## AgMoO₂(AsO₄) (Pbca, No. 61)
r2SCAN with independent particles and HSE06's gap results
electronic permittivity by independent particles: 4.36
Abbe number: 13.1
spread of the onset of absorption between polarisations: 0.12 eV
limiting solar efficiency of a film 500 nm thick: 4.3 %
absorption coefficient at 589 nm: 0.00 per μm

## RbNbS₃ (Cmc2₁, No. 36), gap: HSE06, wavelength: 589, thickness: 500
r2SCAN with independent particles and HSE06's gap results
electronic permittivity by independent particles: 6.80